compound & symmetry & method & result \\
\hline
PSe & C2/m & HSE06 hybrid DFT & calculated least direct gap 2.24 eV; calculated band gap with spin-orbit coupling 1.81 eV \\
perovskite YbRbF$_3$ & - & r2SCAN meta-GGA & reflectance (450 nm) 8 %; reflectance (550 nm) 4 %; reflectance (633 nm) 3 %; reflectance (650 nm) 3 % \\
CuPd$_4$Y$_2$Sb$_3$ & P$\bar{4}$m2 & r2SCAN meta-GGA & states at Fermi level with spin-orbit coupling 0.46 per eV per atom \\
Mg$_2$YS$_3$ & P$\bar{3}$m1 & r2SCAN meta-GGA & colour CIELAB (L*) 41; colour CIELAB (a*) 13; colour CIELAB (b*) -7; colour CIELAB (C*) 15 \\
LiBiW2O8 & P2/c & r2SCAN+SOC & r2SCAN gap with the coupling 2.22 eV \\
Mg$_2$EuLi$_2$Ge$_2$ & R$\bar{3}$m & r2SCAN meta-GGA & magnetisation 0.56 T; spin polarisation at Fermi level 95 % \\
N$_2$H$_8$Cu$_3$P$_4$O$_{12}$F$_4$ & P2$_1$/c & r2SCAN+rVV10 & energy above hull 0.0 meV/atom; cohesive energy 4.46 eV/atom; density 3.12 g/cm³ \\
Sr3GdRhO6 & R-3c & r2SCAN shifted to the HSE06 gap & refractive index at long wavelengths 2.05; electronic permittivity 4.22; refractive index at 589 nm 2.10; birefringence at long wavelengths 0.118; birefringence at 589 nm 0.132; Abbe number 29 \\
β-potassium sulfate & - & r2SCAN meta-GGA & electrons per atom (filled shells, K 3p) 6.0; band centre from the valence band top (filled shells, K 3p) -11.21 eV; electrons per atom (filled shells, S 3p) 1.2; band centre from the valence band top (filled shells, S 3p) -5.69 eV; electrons per atom (filled shells, O 2p) 5.0; band centre from the valence band top (filled shells, O 2p) -2.43 eV \\
Rb$_2$OHI & P2$_1$/m & r2SCAN+rVV10 & electrons per atom (filled shells, I 5p) 5.7; band centre from the valence band top (filled shells, I 5p) -0.97 eV \\
GaCuAc$_2$O$_6$ & P4/mmm & r2SCAN meta-GGA & energy above hull 8 meV/atom; cohesive energy 5.69 eV/atom; density 9.34 g/cm³; formation energy with spin-orbit coupling -2.606 eV/atom \\
Mo$_5$TiGe$_2$ & P$\bar{4}$m2 & r2SCAN meta-GGA & volume 15.0 Å³/atom \\
InAgHf$_2$ & P4/mmm & r2SCAN meta-GGA & reflectance (450 nm) 43 %; reflectance (550 nm) 46 %; reflectance (633 nm) 56 %; reflectance (650 nm) 58 % \\
Bi$_4$Y$_5$P & I4/m & r2SCAN+rVV10 & nearest neighbours (Y–P) 2.88 Å; nearest neighbours (Y–Bi) 3.09 Å \\
Ga$_4$Ni$_7$La$_3$ & C2/m & r2SCAN meta-GGA & formation energy -0.46 eV/atom \\
Mn$_2$NiS$_4$ & Fd$\bar{3}$m & r2SCAN meta-GGA & magnetic moment 0.86 μB/atom \\
C$_{14}$H$_{28}$CdN$_2$O$_{12}$S$_2$ & P$\bar{1}$ & r2SCAN+rVV10 & electron effective mass 1.90 m_e \\
Mn$_2$La$_2$Si$_2$N & C2/m & r2SCAN meta-GGA & plasma frequency 1.29 eV; rms Fermi velocity 2.20 ×10⁵ m/s; resistivity times mean free path 70.8 ×10⁻¹⁶ Ω m²; lowest plasma frequency 1.05 eV; highest plasma frequency 1.55 eV; resistivity times mean free path along best axis 48.7 ×10⁻¹⁶ Ω m² \\
Ti2Rh5Au & Pbam & r2SCAN meta-GGA & states at the Fermi level per eV per atom of its element (Ti 3d) 0.42; states at the Fermi level per eV per atom of its element (Rh 4d) 0.68; states at the Fermi level per eV per atom of its element (Au 5d) 0.20 \\
ZnRh$_9$Mo$_2$ & P4/mmm & r2SCAN meta-GGA & interband ε2 (3 eV) 23; interband ε2 (5 eV) 6.7 \\
In$_2$Zn$_3$Te$_6$ & R3 & r2SCAN shifted to the HSE06 gap+SOC & refractive index at 589 nm (across c) 3.34; refractive index at 589 nm (along c) 3.27 \\
Na2Ca2NpO6 & C2/m & r2SCAN+U & nearest neighbours (Np–O) 2.04 Å; nearest neighbours (Ca–O) 2.30 Å; nearest neighbours (Na–O) 2.46 Å \\
RuB (ruthenium monoboride) & P6$_3$/mmc & r2SCAN meta-GGA & volume 10.1 Å³/atom \\
Sc$_{4}$Co$_{2}$IrCu & R$\bar{3}$m & r2SCAN meta-GGA & resistivity times mean free path along worst axis 17.3 ×10⁻¹⁶ Ω m² \\